{"formula": "MnCu₂SiSe₄", "sg": "Pmn2₁", "case": "Co-on-Cu substitution (Co_Cu), site fraction 1/8", "xc": "TASK", "net spin moment of the cell [μB]": 21.98, "largest spin moment on one atom [μB]": 4.526}
{"formula": "YPd6Sb", "sg": "P4/mmm", "case": "Pb substituting for Sb, 1 in 4", "xc": "optPBE-vdW", "substitution energy [eV]": 0.13}
{"formula": "RhTiAs", "case": "(110) film, ≈8-Å-thick layer with the outermost As substituted by Bi, indices in the ordered crystal's lattice basis", "xc": "DFT (LDA)", "density of states within about 0.2 eV of the Fermi level [states/eV per atom]": 0.514}
{"formula": "Ba2MgSeO6", "sg": "Fm-3m", "xc": "DFT (r2SCAN)", "volume [Å³/atom]": 12.6}
{"formula": "Al₇Ni₄Co₃", "sg": "P4mm", "xc": "hybrid DFT (HSE06)", "remark": "doubtful: it includes the strain energy of another functional's geometry", "energy of formation [eV/atom]": -0.61}
{"formula": "Al₂Nb₃C", "sg": "P4₁32", "case": "Tl-on-Al substitution (Tl_Al), site fraction 1/8", "xc": "SCAN", "remark": "doubtful: it includes the strain energy of another functional's geometry", "substitution energy [eV]": 1.27}
{"formula": "GaPd₂Y₂", "sg": "P4/mbm", "case": "(100) facet, film 11.2 angstroms in thickness", "xc": "DFT (r2SCAN)", "mean distance to the nearest neighbour [Å]": 2.784, "distance between the film's outermost nuclei [Å]": 9.768, "shortest distance between two atoms [Å]": 2.707}
{"formula": "Rb2OsF6", "sg": "Fm-3m", "case": "(110) surface, 12.2 Å film", "xc": "SevenNet-l3i5 (machine-learned potential)", "surface energy [J/m2]": 0.18}
{"formula": "V2CGe", "sg": "R3m", "case": "(11-20) surface, 4.4 Å film", "xc": "HSE12s", "remark": "doubtful: it includes the strain energy of another functional's geometry", "surface energy [J/m2]": 2.53}
{"formula": "IrFe₂Ti", "sg": "F4̄3m", "xc": "DFT-PBEsol", "lattice constant a [Å]": 5.912}
{"formula": "Al₂TaTi₅C₄", "sg": "P3̄m1", "case": "neutral vacant Ti site (Va_Ti) (site 3 of 3), 48-atom host supercell", "xc": "DFT-PBEsol", "density of states within about 0.4 eV of the Fermi level [states/eV per atom]": 0.377}
{"formula": "MgHg2ZnS4", "sg": "R3m", "xc": "DFT-PBEsol", "elastic constant C13 [GPa]": 44.93, "elastic constant C33 [GPa]": 103.8, "elastic constant C44 [GPa]": 15.94, "Poisson's ratio (Hill average)": 0.365, "longitudinal speed of sound in a polycrystal [km/s]": 3.949, "transverse speed of sound in a polycrystal [km/s]": 1.819}